DFT results

Task: estimate the transition-state theory on rev-vdW-DF2//r2SCAN+rVV10 result for the reaction O-H* + InMe3 → O-InMe2* + CH4 (first ligand exchange) on Ge(100)-(2×1) with one OH and one H per dimer, all OH on the same side of the dimer row (slab model with a 1.28 nm² lateral cell) (remark: r2SCAN+rVV10 missed its lab check on barriers).
Answer: log10 k (s⁻¹) for barrier crossing from the adsorbed state, 300 °C 7.5 and log10 k (s⁻¹) for barrier crossing from the adsorbed state, 400 °C 8.4

Q: What does transition-state theory on r2SCAN+rVV10 give for the reaction N-SiH2(NHtBu)* + NH2 → N-SiH2(NH2)* + NHtBu (ligand's substitution by a radical; following N-H* + SiH2(NHtBu)2 → N-SiH2(NHtBu)* + tBuNH2; the grafted Si is bonded to one NH of the surface) on NH2/NH-terminated β-Si3N4(0001) (6.0 NH2 nm⁻², 6.0 NH nm⁻²) (slab model with a 1.50 nm² lateral cell) (remark: not checked against measurements; a barrierless path may exist)?
A: The decadic logarithm of the kinetic constant in 1/s from the starting configuration of the reaction path at 300 °C is 11.6 and the decadic logarithm of the kinetic constant in 1/s from the starting configuration of the reaction path at 400 °C is 11.6.

Q: What does transition-state theory on HSE06-D3(BJ)//r2SCAN+rVV10 give for the etch step (*O)3Si(OH) + HF(g) → (*O)2SiF(OH) + *OH (HF breaking the Si-O back bond, with a neighbouring group of the surface as the proton's relay) on a-SiO2 slab carrying 1.4 free OH per nm² of surface (four-coordinate Si site, Si-O = 1.62/1.64/1.64/1.66 Å in the initial state, 1.64 Å bond dissociates, 1.45 nm² periodic cell) (remark: r2SCAN+rVV10 missed its lab check on barriers; one patch of a glass that a learned potential made; one site of one small amorphous model; other bonds change too; the surface is metastable, as it has a lower form)?
A: The log₁₀ of the surface reaction rate constant k (s⁻¹) from the adsorbed state at 25 °C is -14.5, the log₁₀ of the surface reaction rate constant k (s⁻¹) from the adsorbed state at 250 °C is -2.9 and the log₁₀ of the surface reaction rate constant k (s⁻¹) from the adsorbed state at 600 °C is 3.1.

Q: What does transition-state theory on rev-vdW-DF2//r2SCAN+rVV10 give for the reaction O-H* + Si2Cl6 → O-Si(SiCl3)Cl2* + HCl (first ligand exchange; SiCl3 = trichlorosilyl) on OH/H-terminated Si(100)-(2×1) (one of each per dimer, all OH on the same side of the dimer row) (simulation box cross-sectional area: 1.18 nm2) (remark: r2SCAN+rVV10 missed its lab check on barriers; a higher saddle may lie on the way; a lower path may exist)?
A: The log10 k for the surface reaction of the adsorbed reactant (k in s⁻¹, 300 °C) is 8.2 and the log10 k for the surface reaction of the adsorbed reactant (k in s⁻¹, 400 °C) is 8.8.

Q: What does transition-state theory on RPBE//r2SCAN+rVV10 give for the reaction O-H* + O-Al(NMe2)2* → (O)2Al(NMe2)* + HNMe2 (later ligand exchange; following O-H* + Al(NMe2)3 → O-Al(NMe2)2* + HNMe2; the grafted Al is bonded to one O and one OH of the surface) on hydroxylated α-phase Al2O3(0001) at 15.3 bridging OH per nm² (simulation box cross-sectional area: 1.37 nm2) (remark: r2SCAN+rVV10 missed its lab check on barriers; the products lie above the transition state)?
A: The log10 of the unimolecular rate constant in s⁻¹ from the start of the path, 100 °C is 8.3, the log10 of the unimolecular rate constant in s⁻¹ from the start of the path, 200 °C is 9.2, the log10 of the unimolecular rate constant in s⁻¹ from the start of the path, 300 °C is 9.8 and the log10 of the unimolecular rate constant in s⁻¹ from the start of the path, 400 °C is 10.2.